## CsCl-type PtSc, wavelength: 633, thickness: 10
PBE results
yellowness b*: 39
chroma C*: 40
share of sunlight that a flat surface absorbs: 38 %
share of daylight that a film 10 nm thick passes: 61 %
width of the hyperbolic range of photon energy: 0.00 eV

## Ni2SiP in Pmn21, wavelength: 633, thickness: 10
PBEsol results
yellowness b*: 4
chroma C*: 5
share of sunlight that a flat surface absorbs: 44 %
transmittance of daylight through a film 10 nm thick: 26 %
width of the hyperbolic range of photon energy: 0.00 eV
contrast of the reflectance between polarisations at 633 nm: 4 points

## ZrSiS in P4/nmm, wavelength: 827, thickness: 10
r²SCAN results
yellowness b*: 2
chroma C*: 3
share of sunlight that a flat surface absorbs: 54 %
transmittance of daylight through a film 10 nm thick: 29 %
width of the hyperbolic range of photon energy: 0.34 eV
contrast of the reflectance between polarisations at 827 nm: 7 points

## PtCaBa in Pnma, wavelength: 633, thickness: 10
PBEsol results
yellowness b*: 29
chroma C*: 29
share of sunlight that a flat surface absorbs: 45 %
transmittance of daylight through a film 10 nm thick: 51 %
width of the hyperbolic range of photon energy: 0.00 eV
contrast of the reflectance between polarisations at 633 nm: 6 points